Au1 La2 Pt1 Zn4 (Amm2, #38); r2SCAN; states at the Fermi level per eV per atom of its element (La 5d) 0.89; states at the Fermi level per eV per atom of its element (La 4f) 0.12; states at the Fermi level per eV per atom of its element (Pt 5d) 0.16; states at the Fermi level per eV per atom of its element (Au 5d) 0.051; states at the Fermi level per eV per atom of its element (Zn 3d) 0.008